Simulation summary

Q: What does PBE0-D3(BJ) give for the gas-phase reaction SnCl3(NHEt) → SnHCl3 + HN=CHMe?
A: The magnitude of the imaginary frequency at the transition state is 835 cm⁻¹, the d(C-H) of the breaking bond in the transition state is 1.764 Å, the d(Sn-N) of the breaking bond in the transition state is 2.138 Å and the length of the incipient Sn-H bond at the first-order saddle point is 1.890 Å.

Task: estimate the PBE0-D3(BJ) result for the gas-phase reaction ZnEt2 + H2O → ZnEt(OH) + C2H6.
Answer: magnitude of the imaginary frequency at the transition state 1351 cm⁻¹, d(O-H) of the breaking bond in the transition state 1.225 Å, d(Zn-C) of the breaking bond in the transition state 2.193 Å, length of the incipient C-H bond at the first-order saddle point 1.436 Å and length of the incipient Zn-O bond at the first-order saddle point 2.018 Å

Task: estimate the PBE0-D3(BJ) result for the gas-phase reaction TiI4 + HF → TiFI3 + HI.
Answer: magnitude of the imaginary frequency at the transition state 680 cm⁻¹, d(F-H) of the breaking bond in the transition state 1.221 Å, d(Ti-I) of the breaking bond in the transition state 3.049 Å, length of the incipient I-H bond at the first-order saddle point 1.818 Å and length of the incipient Ti-F bond at the first-order saddle point 1.934 Å

Task: estimate the PBE0-D3(BJ) result for the gas-phase reaction BMe3 + HF → BMe2F + CH4.
Answer: magnitude of the imaginary frequency at the transition state 1075 cm⁻¹, d(F-H) of the breaking bond in the transition state 1.145 Å, d(B-C) of the breaking bond in the transition state 1.745 Å, length of the incipient C-H bond at the first-order saddle point 1.392 Å and length of the incipient B-F bond at the first-order saddle point 1.697 Å